Calculated properties

Zr₄O₂SbS (No. 187) (+2.25% shear deformation between [0001] and [11̄00]) was studied in DFT-r2SCAN, where its density of states within about 0.2 eV of the Fermi level equals 0.485 states/eV per atom, its energy relative to the unstrained cell equals 1.944 meV/atom and its shear stress equals 1.712 GPa.
Within DFT-PBEsol, V₂CrFe (No. 225) is found to have a density of states within about 0.2 eV of the Fermi level of 0.503 states/eV per atom, a shear modulus (Hill average) of 117.5 GPa, a Young's modulus (Hill average) of 305.6 GPa, an elastic constant C11 of 507.8 GPa, an elastic constant C12 of 128.2 GPa and an elastic constant C44 of 84.40 GPa.
Within DFT (LDA), BaRh₂Sn (No. 194) is found to have a density of states within about 0.2 eV of the Fermi level of 0.699 states/eV per atom.
AuPd₅ (No. 12) (P = 16 GPa) was studied in DFT-r2SCAN, where its density of states within about 0.2 eV of the Fermi level equals 1.538 states/eV per atom.